HSE06 gives Ti4GaPb [P-6m2] a calculated band gap of 0.0 eV.

LDA predicts that tetragonal Sn2CaSb [P4/mmm, #123] (-3% biaxial strain in the (001) plane) has a calculated band gap of 0.0 eV.